First-principles data

Calculations on Sn replacing Hf (Sn(Hf)) in monoclinic hafnium oxide (net spin 1 μB at charge +1 and 0 μB at charge 0) with HISS (remark: the host also self-traps holes; from an extrapolated curve; such barriers missed their lab check, and real ones can be far lower) yield a Marcus barrier height for hole trapping at the defect with charge 0 of 0.09 eV.